First-principles data

Formula  Space group  Theory  Result
monoclinic Fe3Ni8  C2/m  DFT-r2SCAN  mean Bader charge (Fe) 0.47 e; mean Bader charge (Ni) -0.17 e
orthorhombic NiPd4Au2  Cmmm  DFT-r2SCAN  mean Bader charge (Ni) 0.36 e; mean Bader charge (Pd) -0.07 e; mean Bader charge (Au) -0.04 e